r2SCAN+rVV10 gives the reaction HfCp(NMe2)3 → C11H22HfN3* + H* (by C-H scission; HfCp(NMe2)3 = (cyclopentadienyl)tris(dimethylamido)hafnium) at a full inhibitor layer of (dimethylamino)trimethylsilane (bound by SiMe3(NMe2) → SiC5H14N* + ½ H2; 2.0 per nm²) on bare W(110) slab (1.48 nm² cell) (remark: the inhibitors move aside, over an unknown barrier) a C–H distance between the reacting atoms in the transition state of 1.45 Å, a H–W distance between the reacting atoms in the transition state of 1.83 Å and a C–W distance between the reacting atoms in the transition state of 2.21 Å. r2SCAN+rVV10 predicts that the reaction Mo(PhEt)2 → C16H19Mo* + H* (by C-H scission; Mo(PhEt)2 = bis(ethylbenzene)molybdenum) at a full inhibitor layer of butanal (bound by butanal → C4H7O* + ½ H2; 5.9 per nm²), less one molecule per cell, on bare Mo(110) slab (1.54 nm² cell) has a C–H distance between the reacting atoms in the transition state of 1.71 Å, a H–Mo distance between the reacting atoms in the transition state of 2.07 Å and a C–Mo distance between the reacting atoms in the transition state of 2.42 Å. r2SCAN+rVV10 predicts that the reaction Hf(NMe2)4 → C8H23HfN4* + H* (by C-H scission, on the surface's metal atoms; Hf(NMe2)4 = tetrakis(dimethylamido)hafnium) at a full inhibitor layer of bis(dimethylamino)dimethylsilane (bound by SiMe2(NMe2)2 → SiC4H12N* + C2H6N*; 1.1 per nm²), less one molecule per cell, on bare (100) face of TiN (1.78 nm² cell) has a C–H distance between the reacting atoms in the transition state of 1.64 Å, a H–Ti distance between the reacting atoms in the transition state of 1.78 Å and a C–Ti distance between the reacting atoms in the transition state of 2.47 Å. r2SCAN+rVV10 gives the reaction HfCp(NMe2)3 → C11H22HfN3* + H* (by C-H scission; HfCp(NMe2)3 = (cyclopentadienyl)tris(dimethylamido)hafnium) at a full inhibitor layer of trichloro(propyl)silane (bound by Si(nPr)Cl3 → SiC3H7Cl* + 2 Cl*; 1.3 per nm²), less one molecule per cell, on bare Ru(0001) slab (1.57 nm² cell) (remark: the inhibitors move aside, over an unknown barrier) a C–H distance between the reacting atoms in the transition state of 1.52 Å, a H–Ru distance between the reacting atoms in the transition state of 1.65 Å and a C–Ru distance between the reacting atoms in the transition state of 2.28 Å. r2SCAN+rVV10 predicts that the reaction Hf(NMe2)4 → C8H23HfN4* + H* (by C-H scission; Hf(NMe2)4 = tetrakis(dimethylamido)hafnium) at a full inhibitor layer of acetic acid (bound by AcOH → C2H3O2* + ½ H2; 6.8 per nm²) on bare Co(0001) slab (1.47 nm² cell) (remark: the inhibitors move aside, over an unknown barrier) has a C–H distance between the reacting atoms in the transition state of 1.72 Å, a H–Co distance between the reacting atoms in the transition state of 2.03 Å and a C–Co distance between the reacting atoms in the transition state of 3.07 Å. r2SCAN+rVV10 predicts that the reaction Hf(NMe2)4 → C8H23HfN4* + H* (by C-H scission; Hf(NMe2)4 = tetrakis(dimethylamido)hafnium) at a full inhibitor layer of acetylacetone (enol) (bound by Hacac → C5H7O2* + H*; 2.6 per nm²) on bare C54 TiSi2(001) surface (1.57 nm² cell) (remark: the slab has a lower form) has a C–H distance between the reacting atoms in the transition state of 1.91 Å, a H–Ti distance between the reacting atoms in the transition state of 1.92 Å and a C–Si distance between the reacting atoms in the transition state of 4.21 Å. r2SCAN+rVV10 predicts that the reaction Ru(EtCp)2 → C14H17Ru* + H* (by C-H scission; Ru(EtCp)2 = bis(ethylcyclopentadienyl)ruthenium) at a full inhibitor layer of iodoethane (bound by EtI → C2H5* + I*; 2.7 per nm²), less one molecule per cell, on bare Cu(111) (1.48 nm² cell) (remark: an unconfirmed saddle) has a C–H distance between the reacting atoms in the transition state of 1.66 Å, a H–Cu distance between the reacting atoms in the transition state of 1.77 Å and a C–Cu distance between the reacting atoms in the transition state of 2.06 Å.